DFT results

1. Y4Ni3C5 (C2/m): r2SCAN meta-GGA elastic constant C11 241 GPa, elastic constant C12 48.3 GPa, elastic constant C13 113 GPa, elastic constant C22 238 GPa, elastic constant C23 52.6 GPa, elastic constant C33 170 GPa
2. Zn3Co3(AsO4)4 (P21/c): HSE06 hybrid DFT calculated direct gap E_g^dir 3.72 eV